Computed values

V2MoGe6 (C222), (001) surface, 6.6 Å film; LDA+SOC (remark: doubtful: it includes the strain energy of another functional's geometry); surface formation energy: 1.86 J/m2
Rb8K4AsP3 (Imm2); DFT-HSE06; mixing energy relative to Rb₂KAs and Rb₂KP in the P63/mmc structure: 0.679 meV per atom